Formula & System & Theory & Remark & Result \\
\hline
Al(C2H5)3 adsorbed on Al-terminated γ-TiAl(110) precovered with 3.7 N(CH3)2 per nm² & 1.37 nm² cell & r2SCAN+rVV10//rev-vdW-DF2 & the same calculation in rev-vdW-DF2 missed its lab check on clean surfaces; it may split as it lands; the slab's lower magnetic state isn't used & adsorption energy ΔE$_{ads}$ (exothermic negative) -0.68 eV \\
O$_2$/α-quartz SiO$_2$(0001) (9.7 F nm⁻²) & coverage 0.70 × 10¹⁴ cm⁻², molecular state & HSE06-D3//r2SCAN+rVV10 & not checked against measurements & adsorbate binding energy E$_b$ (more negative = stronger binding) -0.08 eV \\
SiHCl$_3$/Si-covered δ-Ni$_2$Si(100) (b < a < c, Ni-terminated, 13.4 Si/nm²) & in-plane cell area 1.05 nm² & rev-vdW-DF2 & this method missed its lab check on clean surfaces & adsorption energy ΔE$_{ads}$ (exothermic negative) -0.48 eV \\
CH$_3$CH(CH$_3$)OH on F-precovered Ru(0001) (11.8 F/nm²) & in-plane cell area 1.02 nm² & RPBE//rev-vdW-DF2 & the same calculation in rev-vdW-DF2 missed its lab check on clean surfaces & adsorption energy ΔE$_{ads}$ (exothermic negative) -0.43 eV; change in adsorption energy relative to the clean surface (positive = weaker binding) -0.41 eV \\
SiH$_3$Cl adsorbed on Co/Si-terminated CoSi(100) precovered with 1.9 (EtCp) per nm² & in-plane cell area 1.56 nm² & rev-vdW-DF2 & this method missed its lab check on clean surfaces; it may split as it lands & adsorption energy ΔE$_{ads}$ (exothermic negative) -1.64 eV \\
IrCl(CO)3 adsorbed on Si-terminated IrSi(011) (axes b < a < c) precovered with 7.6 CH3 per nm² & in-plane cell area 1.57 nm² & optB88-vdW//rev-vdW-DF2 & the same calculation in rev-vdW-DF2 missed its lab check on clean surfaces; an adsorbed state may be short-lived & adsorption energy ΔE$_{ads}$ (exothermic negative) -0.67 eV \\
HI(ads) on Ir(111) with an initial acetylacetonate coverage of 3.1 per nm² & 1.61 nm² cell, acac: acetylacetonate & optB88-vdW//rev-vdW-DF2 & the same calculation in rev-vdW-DF2 missed its lab check on clean surfaces; the layer has a lower arrangement that the search missed; the search may have missed a lower arrangement of the layer & adsorption energy ΔE$_{ads}$ (exothermic negative) -0.32 eV \\
amorphous HfO$_2$ with 6.7 F per nm², with adsorbed C$_2$H$_4$ & coverage 0.84 × 10¹⁴ cm⁻², molecular state & r2SCAN+rVV10 & not checked against measurements; one small patch, and a learned potential made the glass; the surface is metastable, as it has a lower form & adsorbate binding energy E$_b$ (more negative = stronger binding) -0.66 eV \\
AlMe2(OiPr) adsorbed on θ-TaN(0001), with a full layer of NH in the places of the next N & coverage 1.12 × 10¹⁴ cm⁻², molecular state & vdW-DF2 & not checked against measurements; an idealized termination; counts from the monomer, though the vapour can be largely dimers & adsorbate binding energy E$_b$ (more negative = stronger binding) -0.67 eV \\
Ti(CH$_3$)Cl$_3$/C54-TiSi$_2$(111) (Si termination, CH$_3$ precoverage 8.8 nm⁻²) & in-plane cell area 1.36 nm² & rev-vdW-DF2 & this method missed its lab check on clean surfaces; the surface itself rearranges; an adsorbed state may be short-lived; it may split as it lands; may include a further rebuilding of the surface & adsorption energy ΔE$_{ads}$ (exothermic negative) -0.43 eV \\
HI on I-precovered Mo(110) (5.3 I/nm²) & in-plane cell area 1.12 nm² & r2SCAN+rVV10//rev-vdW-DF2 & the same calculation in rev-vdW-DF2 missed its lab check on clean surfaces & adsorption energy ΔE$_{ads}$ (exothermic negative) -0.64 eV \\
CoCp(CO)2 adsorbed on bare NiSi(010), in the setting Pnma, whose b is the shortest axis & coverage 0.89 per nm², intact & rev-vdW-DF2 & not checked against measurements; may include a relaxation of the slab itself; partly dissociated, with a bond stretched by over 18%; the thin slab distorts; the surface is metastable, as it has a lower form & adsorbate binding energy E$_b$ (more negative = stronger binding) -3.11 eV \\
SiF4 adsorbed on fluorinated rutile SnO2(110), with 4.7 terminal F and 4.7 bridging F per nm² & coverage 0.78 per nm², intact & ωB97M-V//r2SCAN+rVV10 & not checked against measurements; depends on the slab's thickness & adsorbate binding energy E$_b$ (more negative = stronger binding) -0.36 eV \\
NH2 adsorbed on β-Si3N4(10-10) with 4.5 NH2 and 4.5 NH per nm² & coverage 0.76 per nm², intact & HSE06-D3//r2SCAN+rVV10 & not checked against measurements & adsorbate binding energy E$_b$ (more negative = stronger binding) -0.41 eV \\
EtSH adsorbed on amorphous Ta2O5 with 4.7 OH per nm² & coverage 0.79 per nm², intact & HSE06-D3//r2SCAN+rVV10 & not checked against measurements; one small patch, and a learned potential made the glass; the surface is metastable, as it has a lower form & adsorbate binding energy E$_b$ (more negative = stronger binding) -1.03 eV \\
TiCl$_4$ on Al-terminated Al$_3$Ti(110) with 17.1 preadsorbed Al atoms per nm² & in-plane cell area 1.4 nm² & optB88-vdW//rev-vdW-DF2 & the same calculation in rev-vdW-DF2 missed its lab check on clean surfaces; includes a transfer of charge that depends on the cell, and is probably overstated & adsorption energy ΔE$_{ads}$ (exothermic negative) -0.68 eV \\
Ru(acac)3 adsorbed on Al-terminated RuAl(100) precovered with 1.9 CH3CH(CH2)CH3 per nm² & 1.61 nm² cell, acac: acetylacetonate & r2SCAN+rVV10//rev-vdW-DF2 & the same calculation in rev-vdW-DF2 missed its lab check on clean surfaces & adsorption energy ΔE$_{ads}$ (exothermic negative) -3.62 eV; change in adsorption energy relative to the clean surface (positive = weaker binding) -0.20 eV \\
HNMe2 adsorbed on bare monoclinic ZrO2(001) & coverage 0.93 × 10¹⁴ cm⁻², molecular state & r2SCAN+rVV10 & the surface is metastable, as it has a lower form & adsorbate binding energy E$_b$ (more negative = stronger binding) -1.61 eV \\
SiH$_4$ on the Si-terminated PtSi(011) surface (axes b < a < c) with a precoverage of 5.7 F per nm² & in-plane cell area 1.58 nm² & rev-vdW-DF2 & this method missed its lab check on clean surfaces; the surface itself rearranges; the layer rearranges into a lower form than its reference; it may split as it lands & adsorption energy ΔE$_{ads}$ (exothermic negative) -0.25 eV; change in adsorption energy relative to the clean surface (positive = weaker binding) -0.03 eV \\
Hf(NEtMe)4 adsorbed on bare Ti(0001) & coverage 0.64 per nm², intact & vdW-DF2 & the same calculation in r2SCAN+rVV10 missed its lab check; at best metastable, as a reacted form is lower in r2SCAN+rVV10 & adsorbate binding energy E$_b$ (more negative = stronger binding) -1.72 eV \\
NiCl$_2$ adsorbed on Cl-precovered (8.7 nm⁻²) Si-terminated NiSi$_2$(111) & in-plane cell area 1.15 nm² & RPBE//rev-vdW-DF2 & the same calculation in rev-vdW-DF2 missed its lab check on clean surfaces; the surface itself rearranges & adsorption energy ΔE$_{ads}$ (exothermic negative) 1.29 eV \\
atomic Br adsorbed on Si(111), with one H on each top Si atom & coverage 0.87 per nm² & r2SCAN+rVV10 & not checked against measurements & adsorbate binding energy E$_b$ (more negative = stronger binding) -1.04 eV; ΔE$_{ads}$ relative to ½ Br$_2$(g) 0.13 eV \\
MoCl$_4$ on Si-terminated Mo$_3$Si(110) with 8.9 preadsorbed Si atoms per nm² & in-plane cell area 1.35 nm² & r2SCAN+rVV10//rev-vdW-DF2 & the same calculation in rev-vdW-DF2 missed its lab check on clean surfaces & adsorption energy ΔE$_{ads}$ (exothermic negative) -2.27 eV \\
HCHO surface species on a Ni$_2$Al$_3$(10$\bar{1}$1) slab with aluminum termination & - & RPBE//rev-vdW-DF2 & the same calculation in rev-vdW-DF2 missed its lab check & adsorption energy ΔE$_{ads}$ (exothermic negative) -2.02 eV; formation energy taking CH$_4$(g), H$_2$O(g) and H$_2$(g) as reference states 0.35 eV \\